Computed values

Within r2SCAN, SrW5Si3 (P4mm, no. 99) is found to have an E_form of -0.05 eV/atom.

TiO(NO3)2 (titanium oxynitrate) (Pnma, no. 62) was studied in r2SCAN+rVV10, where its E_form equals -1.17 eV/atom.

Sn2Ge2Sb5 (P3m1, no. 156) was studied in r2SCAN+rVV10, where its E_form equals 0.02 eV/atom.

Within r2SCAN, LaTh2Os2Ga2 (Immm, no. 71) is found to have an E_form of -0.49 eV/atom.

SnAsS (P-3m1, no. 164) was studied in r2SCAN+rVV10, where its E_form equals -0.12 eV/atom.

Within r2SCAN, Ir6Ge (I4/mmm, no. 139) is found to have an E_form of 0.15 eV/atom.

Within r2SCAN+rVV10, SbAs (antimony arsenide) (R-3m, no. 166) is found to have an E_form of 0.00 eV/atom.

NiAu2ZrO4 (C2/m, no. 12) was studied in r2SCAN+U, where its E_form equals -1.71 eV/atom.

Within r2SCAN, TiW3Mn4 (P-4m2) is found to have an E_form of 0.13 eV/atom.

Within r2SCAN, Al3C2N (P63/mmc, no. 194) is found to have an E_form of -0.57 eV/atom.

Ba2Ti2Te5 (I4/mmm) was studied in r2SCAN, where its E_form equals -1.10 eV/atom.

VO (vanadium(II) oxide) (P63/mmc, no. 194) was studied in r2SCAN, where its E_form equals -2.20 eV/atom. Measurements on VO (face-centred cubic, NaCl type, Fm-3m) find a formation enthalpy of -432 kJ/mol (298 K).

Li2FeMoO4 (I-4m2) was studied in r2SCAN+U, where its E_form equals -1.99 eV/atom.

Within r2SCAN+rVV10, SbI2Cl (P1, no. 1) is found to have an E_form of -0.57 eV/atom.

Al7Si8 (P-3) (no spin) was studied in r2SCAN, where its E_form equals 0.12 eV/atom.

InNbO3 (Pm-3m) was studied in r2SCAN, where its E_form equals -2.15 eV/atom.